We ran HSE06 ΔSCF on r²SCAN geometries on an O atom (neighbours In at 2.03 Å (which has 4 O), Zn at 2.07 Å (5 O), In at 2.08 Å (5 O); 2.81 Å from the defect) at an O vacancy (charge 0; the missing O was bonded to 4 In; nearest metals In at 2.0 Å, In at 2.1 Å, In at 2.5 Å, In at 2.7 Å and Ga at 3.4 Å) in amorphous In-Ga-Zn oxide (In:Ga:Zn = 4:1:1) (remark: not checked against measurements; a learned potential made the glass) and found that its core-electron binding energy shift ΔCEBE of O 1s from the O mean in the defect-free film is 0.14 eV.
When an O atom (neighbours Ga at 1.92 Å (which has 5 O), In at 2.05 Å (6 O), In at 2.08 Å (6 O); H at 2.19 Å; 2.19 Å from the defect) at interstitial H (charge -1; as H on metal; nearest metals Ga at 1.5 Å, In at 2.3 Å, Ga at 2.3 Å, Ga at 3.5 Å and Ga at 3.5 Å) in amorphous ternary oxide containing indium and gallium in a mole ratio of 1 to 5 is calculated with LAK ΔSCF on r²SCAN geometries (remark: not checked against measurements; a learned potential made the glass; usually not the lowest form at this charge; includes a lasting rearrangement of the glass; without the cell's charged background, about 0.2 eV higher per unit of positive charge), the core-electron binding energy shift ΔCEBE of O 1s from the O mean in the defect-free film is -0.71 eV.